Computed values

At the harmonic free energies on rev-vdW-DF2 level, NO-covered Si-terminated Mo₅Si₃(110) (periodic surface cell of 1.01 square nanometres) (remark: not checked against measurements; rough, and ignores reactions) shows an equilibrium adsorbate coverage at 400 °C, p(NO) = 10 Pa of 4.0 per nm².
At the harmonic free energies on r²SCAN+rVV10//rev-vdW-DF2 level, atomic I adlayer on Hf/N-terminated HfN(100) (periodic surface cell of 1.03 square nanometres) (remark: not checked against measurements; rough, and ignores reactions; a lower bound, as no denser layer was counted) shows an equilibrium adsorbate coverage at 200 °C, p(I2) = 10 Pa of 7.8 per nm², an equilibrium adsorbate coverage at 300 °C, p(I2) = 10 Pa of 7.8 per nm² and an equilibrium adsorbate coverage at 400 °C, p(I2) = 10 Pa of 7.8 per nm².
According to harmonic free energies on RPBE//rev-vdW-DF2, an atomic I adlayer on Si-terminated HfSi(210) (b < c < a) (periodic surface cell of 1.07 square nanometres) (remark: not checked against measurements; rough, and ignores reactions) has an equilibrium adsorbate coverage at 200 °C, p(I2) = 10 Pa of 5.6 per nm², an equilibrium adsorbate coverage at 300 °C, p(I2) = 10 Pa of 5.6 per nm² and an equilibrium adsorbate coverage at 400 °C, p(I2) = 10 Pa of 4.7 per nm².
At the harmonic free energies on rev-vdW-DF2 level, I adlayer on the Si-terminated NiSi₂(111) surface (periodic surface cell of 1.15 square nanometres) (remark: not checked against measurements; rough, and ignores reactions; a lower bound, as no denser layer was counted) shows an equilibrium adsorbate coverage at 200 °C, p(I2) = 10 Pa of 7.8 per nm² and an equilibrium adsorbate coverage at 300 °C, p(I2) = 10 Pa of 7.8 per nm².
At the harmonic free energies on RPBE//rev-vdW-DF2 level, atomic Cl adlayer on Co/Si-terminated CoSi₂(110) (periodic surface cell of 1.21 square nanometres) (remark: not checked against measurements; rough, and ignores reactions) shows an equilibrium adsorbate coverage at 200 °C, p(Cl₂) = 10 Pa of 9.9 per nm², an equilibrium adsorbate coverage at 300 °C, p(Cl₂) = 10 Pa of 9.9 per nm² and an equilibrium adsorbate coverage at 400 °C, p(Cl₂) = 10 Pa of 9.9 per nm².
At the harmonic free energies on rev-vdW-DF2 level, a layer of CO adsorbed on the silicon/titanium-terminated (131) face of TiSi₂ in the C54 structure (indexed with a < b < c) (periodic surface cell of 1.11 square nanometres) (remark: not checked against measurements; rough, and ignores reactions) shows an equilibrium adsorbate coverage at 200 °C, p(CO) = 10 Pa of 7.2 per nm², an equilibrium adsorbate coverage at 300 °C, p(CO) = 10 Pa of 0.9 per nm² and an equilibrium adsorbate coverage at 400 °C, p(CO) = 10 Pa of 0.9 per nm².
At the harmonic free energies on optB88-vdW//rev-vdW-DF2 level, an adlayer of NH3 on Si-terminated hexagonal MoSi2(10-11) (1.07 nm² cell) (remark: not checked against measurements; rough, and ignores reactions) shows an equilibrium adsorbate coverage at 200 °C, p(NH₃) = 10 Pa of 0.0 per nm², an equilibrium adsorbate coverage at 300 °C, p(NH₃) = 10 Pa of 0.0 per nm² and an equilibrium adsorbate coverage at 400 °C, p(NH₃) = 10 Pa of 0.0 per nm².
At the harmonic free energies on RPBE//rev-vdW-DF2 level, an adlayer of PF₃ on the Si-terminated (011) surface of MnP-type RhSi (lattice parameters b < a < c) (periodic surface cell of 1.58 square nanometres) (remark: not checked against measurements; rough, and ignores reactions) shows an equilibrium adsorbate coverage at 200 °C, p(PF₃) = 10 Pa of 0.0 per nm², an equilibrium adsorbate coverage at 300 °C, p(PF₃) = 10 Pa of 0.0 per nm² and an equilibrium adsorbate coverage at 400 °C, p(PF₃) = 10 Pa of 0.0 per nm².